According to PBEsol, AgMgAsS4 [I-4] has a formation energy from the elements of -0.43 eV per atom. At the r2SCAN+D3(BJ) level, Ca3Sb2S4Te2 [R-3m] (+1.5% biaxial strain in the (0001) plane, other dimensions held) shows an average distance from each atom to its closest neighbor of 2.900 angstrom, a shortest Ca nearest-neighbour distance of 2.859 angstrom and a distance from calcium to the furthest atom in its first coordination sphere of 2.878 angstrom. At the PBEsol level, GeSnTeSe [Cm] shows a compression modulus of 33 GPa. According to mBEEF, TaNiSi [P-62m] (on the lattice of ZrNiSi) has an electronic density of states near the Fermi level (within about 0.2 eV) of 0.776 states/eV per atom.